DFT results

Task: estimate the r2SCAN result for V₄AlC₃ MAX phase.
Answer: formation energy per atom -0.6 eV atom⁻¹

Task: estimate the r2SCAN result for CsNdCdTe₃ (Cmcm, No. 63).
Answer: formation energy per atom -1.3 eV atom⁻¹